Ta (Im-3m), interstitial Cl at the ⟨100⟩ edge dislocation, Burgers vector ⟨100⟩, line along ⟨011⟩, glide plane (011), one defect per 9.3 Å of line
functional: PBEsol
Cl nearest-neighbour distance at the dislocation core: 2.54 Å
net charge of Cl at the dislocation core from Löwdin population analysis: 0.24 e
distance from the dislocation core center to the most stable site: 1.2 Å
percentage excess in Voronoi volume at its preferred site in the pristine core: 8.2 %